DFT results

* ordered Rb₀.₅K₀.₅AlF₄ (Cmmm), neutral fluorine self-interstitial, 24-atom supercell, referenced to the pure elements: r2SCAN+rVV10 (remark: doubtful: it includes the strain energy of another functional's geometry) formation energy 0.85 eV
* WMoS4 (P-3m1), neutral S interstitial, 48-atom cell, from the pure elements: PBE+D3(BJ) formation energy 2.27 eV
* Ga₄PN₃ (P4̄3m), neutral nitrogen antisite on the phosphorus site, 64-atom supercell, referenced to the pure elements: PBE (remark: doubtful: it includes the strain energy of another functional's geometry) formation energy -2.09 eV
* alpha-cesium hydrogen fluoride, neutral copper interstitial, 32-atom supercell, referenced to the pure elements: PBE (remark: doubtful: it includes the strain energy of another functional's geometry) formation energy 3.40 eV
* Al₄Ni (C2/m), neutral aluminum antisite on the nickel site, Ni-rich environment, 30 atoms per supercell: PET-OMat-S (machine-learned potential) formation energy 1.17 eV
* ordered Na₀.₅Li₀.₅NbO₃ (R3), neutral oxygen vacancy defect (3-fold site), 40-atom supercell, referenced to the pure elements: PBE (remark: doubtful: it includes the strain energy of another functional's geometry) formation energy 5.76 eV
* Sn₂AlLiO₆ (R3), neutral lithium antisite on the tin site (site 1 of 2), 40-atom supercell, referenced to the pure elements: PBE+D3 (remark: doubtful: it includes the strain energy of another functional's geometry) formation energy 4.67 eV
* tetragonal PbTiO3 (P4mm), neutral O vacancy (next to 2 Ti), under +2% of biaxial strain in the (001) plane, 40-atom cell, from the pure elements: SevenNet-0 (machine-learned potential) (remark: doubtful: it relaxed to a cell whose proportions differ from the given one's by over 8%) formation energy 4.60 eV